Calculated properties

SiH<sub>2</sub>Cl<sub>2</sub>* → SiH<sub>2</sub>Cl* + Cl* step on CsCl-type RuSi(110) with Ru/Si termination and a CO precoverage of 6.2 nm⁻², 0.97 nm² surface supercell by rev-vdW-DF2 (remark: this method missed its lab check on clean surfaces' barriers) => E<sub>a</sub> from the adsorbed reactant 0.94 eV, energy of the activated complex relative to the reactant in the gas phase -0.19 eV, coverage-induced shift of the transition-state energy from its clean-surface value, both relative to the gas phase 0.56 eV
the reaction H2O* → OH* + H* on Mo(321) precovered with 3.6 N(CH3)2 per nm², 1.11 nm² cell by rev-vdW-DF2 (remark: this method missed its lab check on clean surfaces' barriers) => E<sub>a</sub> from the adsorbed reactant 0.30 eV, reverse activation barrier from the separately adsorbed products 2.12 eV, coverage-induced shift of the transition-state energy from its clean-surface value, both relative to the gas phase 0.27 eV
reaction Ru(EtCp)(dmpd)* → Ru(CH3C(CH)CHC(CH2)CH3)(EtCp)* + H* on Ru(0001) precovered with 7.5 CO per nm², 1.59 nm² cell, dmpd: 2,4-dimethylpentadienyl by RPBE//rev-vdW-DF2 (remark: the reactant is unbound in this method, so this means little) => E<sub>a</sub> from the adsorbed reactant 0.65 eV
the reaction Al(CH3CH(CH2)CH3)(Cp)* → Al(Cp)* + CH3CH(CH2)CH3* on Al-terminated Ni2Al3(10-11) by RPBE//rev-vdW-DF2 => E<sub>a</sub> from the adsorbed reactant 0.43 eV
scission of surface-bound CCHCHCHCCC into surface-bound CCHCHCHC and C2 on the Al/Ru termination of RuAl(110) by rev-vdW-DF2 (remark: this method missed its lab check) => E<sub>a</sub> from the adsorbed reactant 0.66 eV
elementary reaction cyclo[C(CH<sub>3</sub>)(SiH<sub>3</sub>)CHCHCHCH]_ads → cyclo[C(CH<sub>3</sub>)(SiH<sub>2</sub>)CHCHCHCH]_ads + H_ads over Si-terminated ZrSi<sub>2</sub>(021) (axis setting c < a < b) by RPBE//rev-vdW-DF2 (remark: the reactant is unbound in this method, so this means little) => E<sub>a</sub> from the adsorbed reactant 0.21 eV
reaction Ir(C2H4)2(acac)* → Ir(C2H4)2* + acac* on Ir(211) precovered with 7.7 CO per nm², 1.82 nm² cell, acac: acetylacetonate by optB88-vdW//rev-vdW-DF2 (remark: the same calculation in rev-vdW-DF2 missed its lab check on clean surfaces' barriers; the barrier may be too high, as the path starts above the reactants' lowest state; DFT didn't follow the whole path) => E<sub>a</sub> from the adsorbed reactant 0.53 eV, energy of the activated complex relative to the reactant in the gas phase -0.62 eV
decomposition of adsorbed Pt(acac)2 to adsorbed Pt(CH<sub>3</sub>C(O)CHC(CH<sub>2</sub>)O)(acac) and adsorbed atomic hydrogen on Pt(111), acac: acetylacetonate by optB88-vdW//rev-vdW-DF2 (remark: the same calculation in rev-vdW-DF2 missed its lab check) => E<sub>a</sub> from the adsorbed reactant 0.86 eV, energy of the activated complex relative to the reactant in the gas phase -1.75 eV
reaction OH* → H* + O* on Si/Ti-terminated C54-TiSi2(131) (axes a < b < c) by optB88-vdW//rev-vdW-DF2 (remark: the same calculation in rev-vdW-DF2 missed its lab check; the surface itself rearranges) => E<sub>a</sub> from the adsorbed reactant 0.82 eV
scission of Al(CH<sub>3</sub>O)Cl* into AlCl* and CH<sub>3</sub>O* on Al-terminated ZrAl<sub>3</sub> (110) in the D0₂₃ (ZrAl3-type) structure by RPBE//rev-vdW-DF2 => E<sub>a</sub> from the adsorbed reactant 0.74 eV
reaction Rh(C2H4)2(acac)* → Rh(CH3C(O)CHC(CH2)O)(C2H4)2* + H* on Rh(211) precovered with 4.5 Si per nm², 1.78 nm² cell, acac: acetylacetonate by r2SCAN+rVV10//rev-vdW-DF2 (remark: the same calculation in rev-vdW-DF2 missed its lab check on clean surfaces' barriers; the slab's lower magnetic state isn't used) => E<sub>a</sub> from the adsorbed reactant 0.58 eV, energy of the activated complex relative to the reactant in the gas phase -3.19 eV
hydrogen transfer from adsorbed Ta(CH<sub>3</sub>)<sub>3</sub>(NH<sub>3</sub>)Cl<sub>2</sub> to the N-terminated ε-TaN(10-11) surface to form adsorbed Ta(CH<sub>3</sub>)<sub>3</sub>(NH<sub>2</sub>)Cl<sub>2</sub> by optB88-vdW//rev-vdW-DF2 (remark: the same calculation in rev-vdW-DF2 missed its lab check; the barrier may be far too high, as the path may not begin at the reactant's lowest pose; only an estimate, as no saddle converged; further bonds break past the saddle) => E<sub>a</sub> from the adsorbed reactant 1.43 eV
the reaction COH* → CO* + H* on Al-terminated NiAl(100) by optB88-vdW//rev-vdW-DF2 (remark: the same calculation in rev-vdW-DF2 missed its lab check; only an estimate, as no saddle converged) => E<sub>a</sub> from the adsorbed reactant 0.72 eV
reaction Ni(CH2CHCH2)(Cp)* → Ni(Cp)* + CH2CHCH2* on Si-terminated NiSi2(111) precovered with 7.8 Cl per nm², 1.15 nm² surface supercell by rev-vdW-DF2 (remark: this method missed its lab check on clean surfaces' barriers; the surface itself rearranges; the layer rearranges into a higher form than its reference, and a lower one may exist) => E<sub>a</sub> from the adsorbed reactant 1.81 eV, energy of the activated complex relative to the reactant in the gas phase 1.15 eV
reaction AlH3(N(CH3)3)* → AlH3* + N(CH3)3* on Al-terminated γ-TiAl(110) precovered with 17.5 Al per nm², 1.37 nm² surface supercell by optB88-vdW//rev-vdW-DF2 (remark: the same calculation in rev-vdW-DF2 missed its lab check on clean surfaces' barriers) => E<sub>a</sub> from the adsorbed reactant 0.90 eV, energy of the activated complex relative to the reactant in the gas phase -0.39 eV, coverage-induced shift of the transition-state energy from its clean-surface value, both relative to the gas phase 0.46 eV
surface reaction OH(a) → H(a) + O(a) over Si-terminated Mo<sub>3</sub>Si(110) precovered by O at 17.7 per nm², 1.35 nm² surface supercell by rev-vdW-DF2 (remark: this method missed its lab check on clean surfaces' barriers; the surface itself rearranges; the layer rearranges into a lower form than its reference; the layer has a lower arrangement that the search missed; the barrier may be too high, as the path starts above the reactants' lowest state; counts from the reactant's rearranged layer; the top may be too high, as its layer is in a higher form than the reactant's; may include a further rebuilding of the surface) => E<sub>a</sub> from the adsorbed reactant 2.81 eV
reaction cyclo[CCCH2CCHCHCHCH]* → CH2CCHCHCHCHCC* on Al/Cu-terminated θ-CuAl2(101) by rev-vdW-DF2 (remark: this method missed its lab check) => E<sub>a</sub> from the adsorbed reactant 1.15 eV
reaction Ni(CH3CH(CH3)NCHCHNC(CH3)CH3)* → Ni* + CH3CH(CH3)NCHCHNC(CH3)CH3* on Ni/Si-terminated NiSi(010) (axes b < a < c) by rev-vdW-DF2 (remark: this method missed its lab check; only an estimate, as no saddle converged) => E<sub>a</sub> from the adsorbed reactant 1.09 eV
the reaction CH3NH2* → CH3NH* + H* on Si/Ti-terminated Ti5Si3(0001) by RPBE//rev-vdW-DF2 (remark: the program warned about an electronic state) => E<sub>a</sub> from the adsorbed reactant 1.03 eV, energy of the activated complex relative to the reactant in the gas phase 0.18 eV
reaction Si2H6* → 2 SiH3* on Si-terminated IrSi(011) (axes b < a < c) precovered with 7.6 Si per nm², 1.57 nm² surface supercell by rev-vdW-DF2 (remark: this method missed its lab check on clean surfaces' barriers) => E<sub>a</sub> from the adsorbed reactant 0.71 eV, reverse activation barrier from the separately adsorbed products 1.76 eV, energy of the activated complex relative to the reactant in the gas phase 0.26 eV
HF* → F* + H* elementary step on the (112) facet of tetragonal MoSi<sub>2</sub> (Si termination, 16.9 F/nm² precoverage), 1.24 nm² surface supercell by RPBE//rev-vdW-DF2 (remark: the surface itself rearranges; the layer has a lower arrangement that the search missed; the barrier may be too high, as the path starts above the reactants' lowest state; the layer rearranges into a higher form than its reference, and a lower one may exist; may include a further rebuilding of the surface) => E<sub>a</sub> from the adsorbed reactant 1.48 eV
reaction AlH3(N(CH3)3)* → AlH2(N(CH3)3)* + H* on Al/Rh-terminated RhAl(110) precovered with 15.8 Rh per nm², 1.01 nm² surface supercell by RPBE//rev-vdW-DF2 (remark: an adsorbed state may be short-lived; it may split as it lands) => E<sub>a</sub> from the adsorbed reactant 0.06 eV
decomposition of WOCl<sub>4</sub>* to WOCl<sub>3</sub>* + Cl* over silicon-terminated tetragonal WSi<sub>2</sub>(112) with preadsorbed hydrogen (7.2 atoms/nm²), 1.24 nm² surface supercell by r2SCAN+rVV10//rev-vdW-DF2 (remark: the same calculation in rev-vdW-DF2 missed its lab check on clean surfaces' barriers; the layer rearranges into a higher form than its reference, and a lower one may exist; DFT didn't follow the whole path) => E<sub>a</sub> from the adsorbed reactant 0.74 eV
loss of one H atom from adsorbed Ti(CH<sub>3</sub>)Cl<sub>3</sub> to the surface, forming Ti(CH<sub>2</sub>)Cl<sub>3</sub>* and H*, on Al-terminated Al<sub>3</sub>Ti(110) by RPBE//rev-vdW-DF2 => E<sub>a</sub> from the adsorbed reactant 1.33 eV, energy of the activated complex relative to the reactant in the gas phase 0.41 eV